Computed values

| Formula | Space group | System | Functional | Workfunction [eV] | experiment |
|---|---|---|---|---|---|
| RhGe (rhodium germanide) | P63mc | (11-20) face, 3.7-Å-thick slab | GGA-PBE | 4.77 | - |
| tetragonal zirconium trialuminide(100) | - | 10.0-Å-thick slab | GGA-PBEsol | 4.34 | ZrAl3 (phase not stated): work function = 3.31 eV (1400 K, approximate) |
| Fe2PtPd | Pmmm | (110) surface, 4.3 Å film | revPBE | 4.67 | - |
| ZnSnBr6 | - | Al substituting for Sn in a sheet, 1 in 4 | PBE+D3(BJ) | 6.98 | - |